compound, system, theory, remark, stable charge across the gap of Al0.25Ga0.75N [e]
nitrogen-vacancy–oxygen complex near the interface of Si3N4-capped polar Al0.25Ga0.75N, "Al0.25Ga0.75N side of interface 1 with Si3N4 (Al0.25Ga0.75N(0001), metal polarity), distance 1.4 Å", HSE06, one site in one model; shallow levels aren't counted, 1